compound; space group; method; remark; formation energy from the elements [eV/atom]
CsScMnCl6; P312; DFT-PBEsol; -; -1.8
Ge₂BiSbTe₆; Cm, monoclinic; mBEEF; doubtful: it includes the strain energy of another functional's geometry; 0.0
Ti₄IrRh₃As₄; P4̄3m, cubic; DFT-r2SCAN; -; -1.0
BiSbO₂Se; Cmmm, orthorhombic; DFT-r2SCAN; -; -1.0
PbTiP₂O₈; C2/m, monoclinic; DFT-PBEsol; -; -2.4
InBiSSe₂; P3m1, trigonal; RPA@r²SCAN; -; -0.6
Al₂SbBi; P4̄m2, tetragonal; DFT-r2SCAN; -; -0.1
La₂Zn₅In₃; P4̄m2, tetragonal; SOGGA; -; -0.3
ScTiPd₆; P4/mmm, tetragonal; PET-OMat-S (machine-learned potential); -; -0.8
BaMgAg₂Nb₂O₈; P3̄, trigonal; DFT-r2SCAN; doubtful: two programs disagree under PBEsol; -2.4
VRuCoGa; F-43m; SevenNet-l3i5 (machine-learned potential); -; -0.4
Pd₃Cu₇; C2/m, monoclinic; DFT-PBEsol; -; -0.1
Mg₂LaZnP₃; P6₃/mmc, hexagonal; DFT-r2SCAN; -; -1.0
Pb2Cd3SeTe4; I4mm; DFT (LDA); doubtful: it includes the strain energy of another functional's geometry; -0.3
Hg4SSe2Te; P4mm; DFT (LDA); -; -0.2
YO₂; Fm3̄m, cubic; DFT (LDA); doubtful: it includes the strain energy of another functional's geometry; -3.1